Computed values

compound, symmetry, case, method, remark, result
orthorhombic Au₂Cu₃NiIn₂, Amm2, -, PBEsol, without LO-TO splitting, top optical phonon 204 cm-1
spinel zinc gallate, -, "+1.6% uniaxial strain along [001], other dimensions held", r2SCAN, doubtful, hole mass (harmonic mean over directions) 1.603 m_e